formula & space group & system & functional & formation energy (EF = Eg/2) [eV] \\
\hline
YCuSe₂ & P2/m, No. 10 & Zr_Y defect, defect at 1f (0, 0.5, 0.5), synthesis conditions under which it forms most readily & r2SCAN with HSE06 band edges & 0.49 \\
CdSiSb2 & I-42d & In on Cd's site, in the growth that favours it most & r2SCAN+rVV10 with HSE06 band edges & 0.48 \\